Simulation summary

MoWP2I2 (Pmc21) was studied in rev-vdW-DF2, where its electronic density of states near the Fermi level (within about 0.4 eV) equals 0.612 states/eV per atom.
Within DFT (PBEsol), the neutral point defect V_Sc in SnLiSc (F-43m) (calculated in a cell of 24 atoms) is found to have an electronic density of states near the Fermi level (within about 0.4 eV) of 0.401 states/eV per atom.
Within r2SCAN meta-GGA, the neutral point defect Zr_Ti in TiZr2HfN4 (Pmm2) (calculated in a cell of 32 atoms) is found to have an electronic density of states near the Fermi level (within about 0.4 eV) of 0.274 states/eV per atom.
Within DFT (PBE), the neutral point defect C_i in metallic silver (Fm-3m) (calculated in a cell of 27 atoms) (remark: doubtful) is found to have an electronic density of states near the Fermi level (within about 0.4 eV) of 0.296 states/eV per atom.